Calculated properties

monoclinic Au5Rh2La5 (space group #12) was studied in DFT-r2SCAN, where its La 5d partial density of states at the Fermi level per eV per La atom equals 0.77, its La 4f partial density of states at the Fermi level per eV per La atom equals 0.079, its Rh 4d partial density of states at the Fermi level per eV per Rh atom equals 0.27 and its Au 5d partial density of states at the Fermi level per eV per Au atom equals 0.055. tetragonal NiLaSb2 (space group #139) was studied in DFT-r2SCAN, where its 5d orbital population per La atom (occupied states) equals 2.2, its barycentre of the filled part of the La 5d band referenced to the Fermi energy equals -2.68 eV, its 4f orbital population per La atom (occupied states) equals 0.2, its barycentre of the filled part of the La 4f band referenced to the Fermi energy equals -1.62 eV, its 3d orbital population per Ni atom (occupied states) equals 9.0 and its barycentre of the filled part of the Ni 3d band referenced to the Fermi energy equals -1.70 eV. Within r²SCAN+U+rVV10, monoclinic Co2AgCsCl6 (space group #15) is found to have a 5p orbital population per Cs atom (occupied states) of 6.0, a VBM-referenced center of mass of the occupied Cs 5p partial DOS of -7.02 eV, a 4d orbital population per Ag atom (occupied states) of 9.9, a VBM-referenced center of mass of the occupied Ag 4d partial DOS of -1.63 eV, a 3d orbital population per Co atom (occupied states) of 7.2 and a VBM-referenced center of mass of the occupied Co 3d partial DOS of -3.72 eV. monoclinic LiTlN2O6 (space group #15) was studied in DFT-r2SCAN, where its m* of holes at 24° from the normal to (001) equals 2.7 m0, its effective hole mass 6° away from the [10−1] direction equals 7.1 m0 and its m*h,b equals 7.5 m0. Within DFT-r2SCAN, Ir-193 Moessbauer spectrometry of hexagonal Ir12Ca2Si7 (space group #174) is found to have an average isomer shift relative to Ir metal of -0.44 mm/s. monoclinic Ru11RhBa20O48 (space group #6) was studied in DFT-r2SCAN, where its mean Ba Bader volume equals 23.8 Å3, its mean Rh Bader volume equals 11.1 Å3, its mean Ru Bader volume equals 9.9 Å3 and its mean O Bader volume equals 13.9 Å3. orthorhombic WMnN2 (space group #57) was studied in DFT-r2SCAN, where its net magnetic moment μ equals 0.00 μB/atom. Within r²SCAN shifted to the HSE06 gap, tetragonal Zn2TlCs2F7 (space group #139) is found to have a direct absorption onset at α = 1 μm⁻¹ of 5.92 eV, a calculated offset of the absorption onset above the band gap of 0.36 eV, a direct absorption onset at α = 10 μm⁻¹ of 5.95 eV, a coefficient of direct absorption for 589 nm light of 0.00 per μm and a theoretical maximum power conversion efficiency of a 0.5 μm thick solar cell from direct absorption of 0.0 %. Within DFT-r2SCAN, Y5Pd2In (space group I4/mcm) is found to have an absolute value of eQV_zz/h at the indium nucleus of 74.2 MHz and an In NQR frequency ν_NQR (highest line) of 12.4 MHz. Within DFT-r2SCAN, Fe2RhPd2 (space group C2/m) is found to have a net magnetic moment μ of 1.61 μB/atom. Within DFT-r2SCAN, Fe2TiSb (space group Fm-3m) is found to have a formation energy per atom of -0.15 eV/atom. orthorhombic Sn6InLa3 (space group #65) was studied in DFT-r2SCAN, where its real dielectric function ε1(633 nm) equals -5.1 and its ε″(633 nm) equals 21. Within DFT-r2SCAN, Sc4Ni2PdAg (space group R-3m) is found to have a width of the hyperbolic frequency range of 0.00 eV and an absorptive part ε2 of the interband dielectric function averaged from 800 to 2500 nm of 13. triclinic GaFeMn2O6 (space group #1) was studied in r²SCAN+U, where its energy separation between the spin-up and spin-down valence band maxima equals 1.31 eV and its onset of opposite-spin states above the bottom of the conduction band equals 2.38 eV. Zr2CuSb3 (space group P-4m2) was studied in DFT-r2SCAN, where its bulk modulus equals 98 GPa. rhombohedral Al2NiSe4 (space group #166) was studied in r²SCAN+rVV10, where its bulk modulus equals 39 GPa. Within DFT-r2SCAN, orthorhombic Cu2Ca2Ge3 (space group #63) is found to have a Ca 3d partial density of states at the Fermi level per eV per Ca atom of 0.29, a Cu 3d partial density of states at the Fermi level per eV per Cu atom of 0.14, a Ge 4s partial density of states at the Fermi level per eV per Ge atom of 0.020 and a Ge 4p partial density of states at the Fermi level per eV per Ge atom of 0.37. tetragonal CrMo4Nb5 (space group #123) was studied in DFT-r2SCAN, where its plasma frequency equals 6.54 eV, its √⟨v_F²⟩ equals 6.01 ×10⁵ m/s, its ρλ equals 7.89 ×10⁻¹⁶ Ω m², its lowest free-carrier plasma energy equals 5.37 eV, its largest principal value of ωp equals 7.05 eV and its ρ0λ along the best axis equals 6.76 ×10⁻¹⁶ Ω m². Within r²SCAN+rVV10 shifted to the HSE06 gap, monoclinic Pa2MgK2Se6 (space group #12) is found to have a refractive index along c* at a wavelength of 589 nm of 2.15, a refractive index along the b axis at 589 nm of 2.40 and a refractive index at 589 nm for light polarized along a of 2.42. Ti3P-type Nb3Si was studied in DFT-r2SCAN, where its dNN(Nb–Si) equals 2.58 Å. trigonal Al2CeBa3O8 (space group #164) was studied in DFT-r2SCAN, where its energy offset between the first and second valence bands equals 0.00 eV. Within r²SCAN+U, monoclinic Th2Ce3O9 (space group #8) is found to have a 5d orbital population per Ce atom (occupied states) of 1.3, a barycentre of the filled part of the Ce 5d band referenced to the Fermi energy of -4.50 eV, a 4f orbital population per Ce atom (occupied states) of 1.0, a barycentre of the filled part of the Ce 4f band referenced to the Fermi energy of -1.14 eV, a 6d orbital population per Th atom (occupied states) of 1.3 and a barycentre of the filled part of the Th 6d band referenced to the Fermi energy of -4.90 eV. Within DFT-HSE06, orthorhombic Sc2LaO4 (space group #63) is found to have a calculated Eg of 0.00 eV. tetragonal RhTaCa (space group #129) was studied in DFT-r2SCAN, where its unscreened Drude ħω_p equals 4.00 eV, its minimum unscreened plasma energy over polarizations equals 1.66 eV, its lowest bulk plasmon energy equals 13.01 eV, its solar absorptance of an opaque sample equals 53 %, its T_vis of a 10 nm film equals 31 % and its width of the hyperbolic frequency range equals 0.06 eV. hexagonal Sn3PtPd2La3 (space group #189) was studied in DFT-r2SCAN, where its bulk modulus equals 92 GPa. rhombohedral BiYCa2O6 (space group #148) was studied in DFT-r2SCAN, where its 2p orbital population per O atom (occupied states) equals 5.1 and its VBM-referenced center of mass of the occupied O 2p partial DOS equals -1.27 eV. Within r²SCAN+rVV10, monoclinic Tb2PrRb3Te6 (space group #12) is found to have an electron effective mass for density of states calculations of 1.3 m0, a 300 K effective density of conduction-band states NC of 3.8e+19 cm⁻³, an E_CB2 − E_CB1 of 0.20 eV, a hole eff. mass of 0.53 m0, a DOS effective mass m*_DOS (holes) of 1.0 m0 and a NV (300 K) of 2.7e+19 cm⁻³. orthorhombic V2MnCs2O6Br2 (space group #35) was studied in r²SCAN+U, where its average spin moment per Mn atom including induced moments equals 5 μ_B. Within DFT-r2SCAN, BaRh(PO4)2 (space group C2/m) is found to have a TC of 77 K, a mean-field estimate of the ordering temperature of 160 K, a Weiss constant θ of 160 K and a magnon bandwidth of 150 meV. The 121Sb Mössbauer spectrum of Nb2Co2AlSb (space group I-42d) was studied in DFT-r2SCAN, where its Sb Mössbauer isomer shift with respect to InSb equals 3.04 mm/s, its Sb quadrupole coupling constant equals -1.27 mm/s, its main component Vzz of the EFG tensor at Sb equals 2.90 ×10²¹ V/m² and its EFG asymmetry (Sb) equals 0.00. Within DFT-r2SCAN, monoclinic ZnCsF4 (space group #15) is found to have a net magnetic moment μ of 0.00 μB/atom. Within DFT-r2SCAN, Gd5Fe2B6 (space group R-3m) is found to have a plasma frequency of 1.81 eV, a √⟨v_F²⟩ of 1.96 ×10⁵ m/s, a ρλ of 32.4 ×10⁻¹⁶ Ω m², a lowest free-carrier plasma energy of 1.77 eV, a largest principal value of ωp of 1.82 eV and a ρ0λ along the best axis of 32.2 ×10⁻¹⁶ Ω m².